Within DFT-r2SCAN, Ga8P7As (space group Cm) is found to have a mean Ga-site bond distance (CN = 4) of 2.371 Å.
Ga2SeS (space group P2_1/m) was studied in PBE+D3(BJ), where its mean Ga-site bond distance (CN = 4) equals 2.441 Å.
Within DFT-r2SCAN, Ga7As3Sb4 (space group Cm) is found to have a mean Ga-site bond distance (CN = 4) of 2.572 Å.
Y3Sc2GaN6 (yttrium scandium gallium nitride) (space group P2/m) was studied in DFT-r2SCAN, where its mean Ga-site bond distance (CN = 4) equals 2.230 Å.
Within DFT-r2SCAN, Ga4AsSb2P (space group Pm) is found to have a mean Ga-site bond distance (CN = 4) of 2.538 Å.
Within r²SCAN+D3(BJ), Ga8Se7S (space group Pm) is found to have a mean Ga-site bond distance (CN = 4) of 2.438 Å.
GaTaCl8 (space group P2) (on the lattice of InTaCl8) was studied in PBE+D3(BJ) (remark: doubtful), where its mean Ga-site bond distance (CN = 4) equals 2.250 Å.
AuGaO3 (gold gallium oxide) (space group C2/c) was studied in DFT-PBEsol, where its mean Ga-site bond distance (CN = 4) equals 1.973 Å.
Within DFT-r2SCAN, In3GaN4 (indium gallium nitride) (space group Pm) is found to have a mean Ga-site bond distance (CN = 4) of 1.998 Å.
Within DFT-PBE, GaAlN2 (gallium aluminum nitride) (space group Cm) is found to have a mean Ga-site bond distance (CN = 4) of 1.964 Å.
Within DFT-r2SCAN, ZnCdGa4Se8 (zinc cadmium gallium selenide) (space group C2) is found to have a mean Ga-site bond distance (CN = 4) of 2.424 Å.
Within DFT-PBEsol, GaAlP2 (space group Cm) is found to have a mean Ga-site bond distance (CN = 4) of 2.360 Å.
Within DFT-r2SCAN, Ga5P4As (space group Cm) is found to have a mean Ga-site bond distance (CN = 4) of 2.379 Å.
Ga4TeSeS2 (space group Pm) was studied in DFT-PBEsol, where its mean Ga-site bond distance (CN = 4) equals 2.444 Å.